According to r²SCAN, In₄AlGaF₁₂ (space group C2/m, No. 12) has an average bond length from Al to its 6 closest atoms of 1.807 Å and an average bond length from Ga to its 6 closest atoms of 1.890 Å. At the HSE06 level, an ultrathin sheet of MnS₂ (space group P-3m1, No. 164) (2 ML) shows a maximum spin magnetic moment on a single atom of 3.431 μB. According to GGA-PBEsol, K₇LiO₄ (space group P-43m, No. 215) has an average electronic part of the relative permittivity of 3.244, a directionally averaged long-wavelength refractive index of 1.801 and a ne − no of 0.000. According to HSE06, YRu4P2 (space group P42/mnm) (remark: doubtful: it includes the strain energy of another functional's geometry) has a formation energy of -0.85 eV/atom. According to optB88-vdW, Zr incorporated on the Hf sublattice (12-fold site) in Hf₆VAs₂ (space group P31m, No. 157) (1 out of 18) has a density of electronic states g(E) within roughly 0.4 eV on either side of the Fermi level of 0.768 states/eV per atom. According to HSE12s, a neutral H interstitial in Zr₂NbSi₂ (space group P4/mbm, No. 127) (simulation box of 30 atoms) has a density of electronic states g(E) within roughly 0.4 eV on either side of the Fermi level of 0.334 states/eV per atom. At the HSE06+D3(BJ) level, Hf3TaS2Te6 (space group P2/m) shows a density of electronic states g(E) within roughly 0.4 eV on either side of the Fermi level of 0.296 states/eV per atom. At the GGA-PBEsol level, Ca₂Ir₄ZnGe₃ (space group C222, No. 21) shows a density of electronic states g(E) within roughly 0.4 eV on either side of the Fermi level of 0.376 states/eV per atom.